{"formula": "GaMnTl2O6", "sg": "P1", "xc": "r2SCAN", "Neel temperature [K]": 26, "magnetic ordering temperature in the mean-field approximation [K]": 36, "Curie–Weiss temperature [K]": 10, "bandwidth of the spin-wave dispersion [meV]": 7.6, "maximum magnon velocity [km s⁻¹]": 1.8, "lowest spin-wave speed c_min [km s⁻¹]": 0.83}
{"formula": "Ac2TiVS6", "sg": "P21/c", "xc": "r2SCAN", "Neel temperature [K]": 54, "magnetic ordering temperature in the mean-field approximation [K]": 80, "Curie–Weiss temperature [K]": -140, "bandwidth of the spin-wave dispersion [meV]": 20, "maximum magnon velocity [km s⁻¹]": 14, "lowest spin-wave speed c_min [km s⁻¹]": 6.6}
{"formula": "Co4LaBaP4", "sg": "P4/mmm", "xc": "r2SCAN", "Neel temperature [K]": 188, "magnetic ordering temperature in the mean-field approximation [K]": 244, "Curie–Weiss temperature [K]": 242, "bandwidth of the spin-wave dispersion [meV]": 242}
{"formula": "IrCo3Sc2", "sg": "P63/mmc", "xc": "r2SCAN", "Neel temperature [K]": 866, "magnetic ordering temperature in the mean-field approximation [K]": 1440, "Curie–Weiss temperature [K]": 1240, "bandwidth of the spin-wave dispersion [meV]": 889, "maximum magnon velocity [km s⁻¹]": 50, "lowest spin-wave speed c_min [km s⁻¹]": 27}
{"formula": "RaCoTeO6", "sg": "C2", "xc": "r2SCAN+U", "Neel temperature [K]": 3.8, "magnetic ordering temperature in the mean-field approximation [K]": 5.5, "Curie–Weiss temperature [K]": -3.5, "bandwidth of the spin-wave dispersion [meV]": 3.5, "maximum magnon velocity [km s⁻¹]": 1.5, "lowest spin-wave speed c_min [km s⁻¹]": 0.66}
{"formula": "CoZnF6", "sg": "R-3", "xc": "r2SCAN+U", "Neel temperature [K]": 0.71, "magnetic ordering temperature in the mean-field approximation [K]": 1.5, "Curie–Weiss temperature [K]": -5.5, "bandwidth of the spin-wave dispersion [meV]": 1.8, "maximum magnon velocity [km s⁻¹]": 1.2, "lowest spin-wave speed c_min [km s⁻¹]": 0.17}
{"formula": "MnAg2KBr6", "sg": "P1", "xc": "r2SCAN+U+rVV10", "Neel temperature [K]": 12, "magnetic ordering temperature in the mean-field approximation [K]": 39, "Curie–Weiss temperature [K]": -15, "bandwidth of the spin-wave dispersion [meV]": 6.6, "maximum magnon velocity [km s⁻¹]": 4.4}
{"formula": "BaMoB2O6", "sg": "P-1", "xc": "r2SCAN+U", "Neel temperature [K]": 12, "magnetic ordering temperature in the mean-field approximation [K]": 22, "Curie–Weiss temperature [K]": -14, "bandwidth of the spin-wave dispersion [meV]": 7.0, "maximum magnon velocity [km s⁻¹]": 3.5, "lowest spin-wave speed c_min [km s⁻¹]": 0.42}